Calculated properties

Task: estimate the DFT-HSE06 result for an adatom of W on free-standing monolayer WS2 (2H) under 2% biaxial compression (remark: a charge is only barely stable).
Answer: preferred charge state when the Fermi level lies at the middle of the band gap 0.00 e, maximum stable charge state 1 e and minimum stable defect charge q_min -1 e